DFT results

rev-vdW-DF2 predicts that an isolated sheet of MnSSe (space group P2/m) (1-layer) has a density of states N(E) averaged over approximately EF ± 0.2 eV of 0.427 states/eV per atom, a spin polarisation near the Fermi level of -43.38 % and a maximum site-projected spin moment of 2.693 Bohr magnetons. DFT-PBE predicts that a (001) slab of NiB (ca. 9 Å thick, outermost boron exchanged for carbon) has a density of states N(E) averaged over approximately EF ± 0.2 eV of 0.544 states/eV per atom. DFT-PBE gives the (11-20) surface of FeCoSi4 (space group R-3m) (5.7 Å film) (remark: doubtful) a density of states N(E) averaged over approximately EF ± 0.2 eV of 0.555 states/eV per atom. optB88-vdW gives a (111)-oriented surface of fluorite-type NiSi2 (t_film = 18.7 Å) a density of states N(E) averaged over approximately EF ± 0.2 eV of 0.311 states/eV per atom. DFT (r2SCAN) predicts that the (10-10) surface of HfN (space group P63/mmc) (5.4 Å film) has a density of states N(E) averaged over approximately EF ± 0.2 eV of 0.248 states/eV per atom. DFT-PBEsol gives a (111)-oriented surface of Cs2IrCl6 (space group Fm-3m) (t_film = 11.7 Å) a density of states N(E) averaged over approximately EF ± 0.2 eV of 0.768 states/eV per atom, a spin polarisation near the Fermi level of -85.75 % and a maximum site-projected spin moment of 0.600 Bohr magnetons. AM05 predicts that a (001) slab of Au3Ag2 (~7 Å thick ({110} of the parent cubic lattice), outermost Ag replaced by Cd) has a density of states N(E) averaged over approximately EF ± 0.2 eV of 0.428 states/eV per atom. DFT-PBE gives a (001) film of CoAl2 (about 8 Å thick, with Ga for the outermost Al) a density of states N(E) averaged over approximately EF ± 0.2 eV of 0.417 states/eV per atom, a spin polarisation near the Fermi level of 27.06 % and a maximum site-projected spin moment of 1.014 Bohr magnetons. DFT-PBEsol gives a (110)-oriented surface of rock-salt TiN (space group Fm-3m) (t_film = 7.5 Å) a density of states N(E) averaged over approximately EF ± 0.2 eV of 0.488 states/eV per atom. DFT (r2SCAN) predicts that ZrTi2N3 (space group P-3m1) has a density of states N(E) averaged over approximately EF ± 0.2 eV of 0.359 states/eV per atom. DFT-PBEsol predicts that a (010)-oriented surface of Ni2GeSi (space group P21/m) (t_film = 8.5 Å) has a density of states N(E) averaged over approximately EF ± 0.2 eV of 0.420 states/eV per atom. SCC-DFTB (tight binding) gives a (110)-oriented surface of β-tin Si (space group I41/amd) (t_film = 11.8 Å) a density of states N(E) averaged over approximately EF ± 0.2 eV of 0.416 states/eV per atom. DFT (r2SCAN) predicts that an isolated sheet of 1T-TiSe2 (4 ML) has a density of states N(E) averaged over approximately EF ± 0.2 eV of 0.234 states/eV per atom. vdW-DF-C09 predicts that a (001)-oriented surface of Ni3In2Bi2 (space group C2/m) (t_film = 10.2 Å) has a density of states N(E) averaged over approximately EF ± 0.2 eV of 0.643 states/eV per atom. DFT-PBEsol predicts that a (110)-oriented surface of Ti2ZnSi (space group Pmmm) (t_film = 9.0 Å) has a density of states N(E) averaged over approximately EF ± 0.2 eV of 0.981 states/eV per atom. DFT-PBE gives a (11-20)-oriented surface of HfZr (space group P-6m2) (t_film = 9.5 Å) (remark: doubtful) a density of states N(E) averaged over approximately EF ± 0.2 eV of 0.879 states/eV per atom.